Calculated properties

We ran r2SCAN on Si2GeGa (Cm) (remark: doubtful) and found that its ⟨vF⟩ is 8.978 10⁵ m/s.